Computed values

CuSSe (Pca2_1, no. 29) by r²SCAN → lowest principal plasma energy 3.94 eV, flat-surface solar absorptance 56 %, plasmonic quality factor −ε_1/ε_2 at 633 nm 0.00, reflectance at 633 nm 11 %
B2CoGa2Mo2 (Cmmm, no. 65) by r²SCAN → formation enthalpy -0.3 eV atom⁻¹
Te2Cl (Cmcm) by r2SCAN+D4 → density ρ 5.06 g/cm3, E_hull (compound itself excluded from the hull) 37 meV atom⁻¹; vs experimental value: Te2Cl (Pnma): density = 5.08 g/cm³ (single crystal, X-ray)
CuH2Pd2 (I4/mmm, no. 139) by GGA-PBEsol → volume 9 Å³/atom